DFT results

substitutional carbon defect (C_Si) near the SiO₂-on-SiC interface (4H polytype, (11̄00) plane), 0.3 Å from interface 1 in a-SiO₂, coordinated by 1 C and 3 O by r2SCAN (remark: one site in one model; one charge is only metastable; the same calculation in HSE06 missed its lab check) -> +1/0 trap level above the valence band edge of 4H-SiC -0.80 eV
interstitial carbon near the 4H-SiC(0001)/Al₂O₃ interface, 4.0 Å into the amorphous Al₂O₃ from interface 2, the C face, (0001̄), of 4H-SiC against Al₂O₃, bonded to 1 Al + 2 O at charge +2, bonded to 5 Al at charge -4 by HSE06 (remark: one site in one model; the glass itself may hold the carrier; includes a wider rearrangement of the stack; its depth differs with its charge; this method missed its lab check) -> 0/-3 trap level above the valence band edge of 4H-SiC 2.45 eV, 0/-3 transition level below the CBM of 4H-SiC 0.68 eV, 0/-3 trap level above the valence band edge of amorphous Al₂O₃ 4.53 eV, separation between the amorphous Al₂O₃ conduction-band edge and the 0/-3 trap level, EC − Et 0.91 eV